## AlZn (P4/nmm, tetragonal)
PET-OMat-S (machine-learned potential) results
ΔE_f: 0.01 eV atom⁻¹

## SnCoU (P-62m, hexagonal), (10-10) surface plane, 6.0 Å thick layer
PBEsol results
net spin moment: 0.62 μB/atom

## RhPdBaGe₂ (I-4m2, tetragonal)
rev-vdW-DF2 results
electronic density of states near the Fermi level (within about 0.4 eV): 0.625 states/eV per atom

## Sn5BiSe6 (C2/m), Pb substituting for Sn (site 3 of 3), 1 in 20
r²SCAN+rVV10 results
remark: doubtful: it includes the strain energy of another functional's geometry
substitution energy: -0.42 eV

## SnAl₅CaBa₄ (P-6m2, hexagonal), Pb incorporated on the Sn sublattice, 1 out of 4
PBEsol results
substitution energy: 0.20 eV

## Bi₅PtSr₈ (I-4, tetragonal), neutral interstitial N atom, 28-atom simulation cell
HSE06 results
electronic density of states near the Fermi level (within about 0.4 eV): 0.129 states/eV per atom

## GaInTe₂ (P3m1, trigonal), Tl incorporated on the In sublattice (site 1 of 4), 25% Tl substitution
B1WC results
theoretical largest eigenvalue gap in the neighborhood of the Fermi level: 0.788 eV
theoretical HOMO-LUMO energy gap ΔE_HL: 0.788 eV

## InTl₄I₅, (010)-oriented slab, ~10 Å thick, outermost In replaced by Au
LDA results
VBM depth below vacuum: 5.30 eV

## Ta₂Hf₂Se₇Te (Pm, monoclinic), neutral Ta vacancy (site 2 of 2), 24-atom host supercell, chemical potentials taken from the elemental phases
PET-OMAD-S (machine-learned potential) results
remark: doubtful: it includes the strain energy of another functional's geometry
energy of formation: 3.06 eV

## Ni₂FeMn (P4/mmm, tetragonal), neutral Mn on the Fe site, 32-atom host supercell, chemical potentials taken from the elemental phases
r2SCAN results
energy of formation: -0.66 eV

## ZnIrTaMg (F-43m, cubic), (110) surface plane, 4.4 Å thick layer
PBEsol results
theoretical bandgap: 0.00 eV

## RbGeF₂Cl (P2₁/m, monoclinic), neutral interstitial Ar atom, 40-atom simulation cell
r²SCAN+rVV10 results
theoretical largest eigenvalue gap in the neighborhood of the Fermi level: 3.764 eV
theoretical HOMO-LUMO energy gap ΔE_HL: 3.764 eV

## rhombohedral aluminum carbide, Mn incorporated on the Al sublattice (site 2 of 2), 1 out of 16
r2SCAN results
substitution energy: 1.48 eV

## FeOsBaO₆ (P312, trigonal)
PBEsol results
remark: doubtful
theoretical bandgap: 0.00 eV

## MgSiPAs (Cc, monoclinic), (010) surface plane, 16.5 Å thick layer
PBEsol results
surface formation energy: 0.80 J m-2

## Zn₅Hg₂Se₂Te₅ (P1, triclinic), neutral Hg vacancy (next to 1 Se and 3 Te), 28-atom host supercell, chemical potentials taken from the elemental phases
HSE06 results
remark: doubtful: it includes the strain energy of another functional's geometry
energy of formation: 2.23 eV